Calculated properties

We ran rev-vdW-DF2 on PF on Al-terminated RuAl(100) (remark: some starts fell apart, so it may be short-lived) and found that its shortest P-Al distance (adsorbate P, surface Al) is 2.55 angstrom and its fluorine–phosphorus bond length in the adsorbate is 1.68 angstrom.